DFT results

r²SCAN predicts that a (100) slab of triclinic Sr16Bi8Sc6InRhO48 (P-1) (remark: may be polar) has a surface energy of 1.23 J/m². r2SCAN+rVV10 gives a (01-13) slab of trigonal BaPb2TeSe2 (P-3m1) a surface energy of 0.41 J/m². r²SCAN gives a (21-30) slab of trigonal CrFe2 (P-3m1) a surface energy of 2.92 J/m². r²SCAN gives the (20-21) surface of ScTaN2 (P63/mmc) a surface energy of 2.51 J/m². r2SCAN+rVV10 gives the (331) surface of V2MoRu (Fm-3m) a surface energy of 3.62 J/m². r²SCAN gives the (010) surface of V5O4 (C2/m) a surface energy of 1.46 J/m². r²SCAN gives a (031) slab of orthorhombic Pt3Ga2Si4 (Pmmn) a surface energy of 1.01 J/m². r²SCAN gives a (110) slab of tetragonal Co3BeAl2 (P4/mmm) (NSP calculation) a surface energy of 2.69 J/m².